Calculated properties

At the AM05 level, CaYSe2 (P4/mmm, No. 123) shows a DOS within ~0.2 eV of E_F of 0.306 states/eV per atom, a ⟨v_F⟩ of 7.816 10⁵ m/s and a relative energy E_rel (reference: R-3m structure) of 2.89 meV atom⁻¹.
At the DFT (PBEsol) level, InGa2B2Bi5 (R3m, No. 160) (+3.6% biaxial strain in the (0001) plane) shows a cell volume per atom of 30 A^3/atom.
According to DFT (PBEsol), ScCuO3 (Pbcm, No. 57) has an E_f of -2.0 eV atom⁻¹.
According to PET-OMat-S (machine-learned potential), Cu4ZnGa3 (R-3m, No. 166) has a cell volume per atom of 14 A^3/atom.
At the DFT (r2SCAN) level, Y3C2 (R-3m, No. 166) (+1.6% biaxial strain in the (11-20) plane) shows a DOS within ~0.2 eV of E_F of 0.251 states/eV per atom.
At the DFT (PBEsol) level, AgCuAlInS4 (I-4, No. 82) shows an E_f of -0.6 eV atom⁻¹.
At the DFT (r2SCAN) level, Co2MnGa (P4/mmm, No. 123) (started as P4/mmm (form 2)) shows an elastic stiffness coefficient c12 of 62.30 GPa, an elastic stiffness coefficient c13 of 143.3 GPa, an elastic stiffness coefficient c33 of 239.0 GPa, an elastic stiffness coefficient c44 of 139.2 GPa, a maximum local spin moment of 3.162 μ_B and an E − E(P4/mmm, form 1) of -9.87 meV atom⁻¹. In the lab, Co2MnGa (L21, Fm-3m) shows an ordered moment of 3 μB (for Mn).
At the DFT (PBEsol) level, SrHg2Ga2 (P4/nmm, No. 129) (-2% biaxial strain in the (110) plane) (remark: doubtful) shows a DOS within ~0.2 eV of E_F of 0.341 states/eV per atom.
At the RS-DDH level, ordered Ba0.25Sr0.75O2 (Fmmm, No. 69) (-2% uniaxial strain along [001]) shows a calculated smallest direct gap of 5.357 eV.
At the DFT (PBEsol) level, Ni7Sb (Fm-3m) shows a mass per unit volume of 9.671 g/cc, an average nearest-neighbour interatomic distance of 2.529 Å, a lattice parameter a of 7.152 Å and a mean distance between the antimony site and the 12 closest atoms of 2.529 Å.
At the M05-2X level, PbNiC2O6 (R-3m, No. 166) (at 7.5 GPa) shows a net magnetic moment μ of 0.2 μ_B/atom.
According to PET-OMAD-S (machine-learned potential), Pb2Cd3SnTe6 (P3m1, No. 156) has an E_f of -0.3 eV atom⁻¹.
According to DFT (PBEsol), Ba2Ca2Zn2AsPBi2 (Cm) has a cell volume per atom of 28 A^3/atom.
At the rev-vdW-DF2 level, PS3F (Pc) (+2.4% biaxial strain in the (100) plane) shows an effective mass of electrons of 1.28 m₀.
At the MACE-MPA-0 (machine-learned potential) level, FeCo2Al4 (I4/mmm, No. 139) (remark: without LO-TO splitting) shows a maximum zone-center phonon frequency (no LO-TO splitting) of 385 cm⁻¹.
According to MEAM (force field), fcc Fe (Fm-3m, No. 225) (-1.5% uniaxial strain along [110], other dimensions held) has an elastic strain energy of -1.089 meV atom⁻¹ and a σ_uniaxial (tensile > 0) of 4.529 GPa.
At the DD-RSH-CAM level, Ga2Al2NP3 (Cm, No. 8) (+2% biaxial strain in the (100) plane, other dimensions held) shows a calculated VBM–CBM gap of 1.2 eV.
At the DFT (PBEsol) level, tetragonal TiIr (+3.6% shear strain between [001] and [100]) shows a DOS within ~0.2 eV of E_F of 0.964 states/eV per atom, a ⟨v_F⟩ of 4.364 10⁵ m/s, an elastic strain energy of 4.639 meV atom⁻¹ and a shear component of the stress tensor of 2.859 GPa.
At the DFT (PBEsol) level, Y4SeS2 (R-3m, No. 166) shows a cell volume per atom of 23 A^3/atom.
According to PBEsol+SOC, FeRh4AgGa2 (P4/mmm, No. 123) has a net magnetic moment μ of 0.6 μ_B/atom.
At the HSE06+D3 level, C10H7F2N3O (P-1, No. 2) (at 2 GPa) (remark: doubtful) shows a harmonic mean of the directional hole effective masses of 1.889 m₀.
At the SCAN level, Au3InSb2 (Cmcm) (+2% uniaxial strain along [100]) shows a cell volume per atom of 23 A^3/atom.
According to DFT (LDA), PtNi7 (P-6m2, No. 187) (remark: without LO-TO splitting) has a maximum zone-center phonon frequency (no LO-TO splitting) of 302 cm⁻¹.
According to DFT (PBEsol), TiCrAl6 (P4/mmm, No. 123) has a calculated VBM–CBM gap of 0.0 eV.